Crystal  Symmetry  Method  ΔEf [eV atom⁻¹]  experiment
NaIr2As2  I4/mmm  r²SCAN+rVV10  -0.39  -
K3U4O12  P4mm  r²SCAN  -3.21  -
rhombohedral TlLuSe₂  R3̄m, No. 166  r²SCAN+rVV10  -1.54  -
β-MoCl₃  -  r²SCAN+rVV10  -1.26  MoCl3 (phase not stated): formation enthalpy = -92.5 kcal/mol (298 K)
orthorhombic W₃O₈  Cmmm, No. 65  r²SCAN  -2.23  W3O8 (monoclinic): formation enthalpy = -2274 kJ/mol (298 K)
chalcopyrite AgAlTe₂  -  HSEsol  -0.47  -
monazite-type CaSO₄  -  r²SCAN  -2.38  CaSO4 (anhydrous, Cmcm): formation enthalpy = -1432.7 kJ/mol (298 K)
monoclinic PNH₃Cl₃  Cm, No. 8  r²SCAN  -0.58  -
tetragonal NbCoGeH  P4/nmm, No. 129  r²SCAN  -0.22  -
SrMg2Br6  P-31m  HSE06+D3  -1.86  -
SrHgTe2  C2/m  r²SCAN+rVV10  -0.97  -
monoclinic KNH₂  P2₁/m, No. 11  GGA-PBE  -0.34  formation enthalpy = -128.9 kJ/mol (single crystal, 298 K)